Computed values

r²SCAN predicts that VW3C4 (P63/mmc) has a bulk modulus of 373 GPa.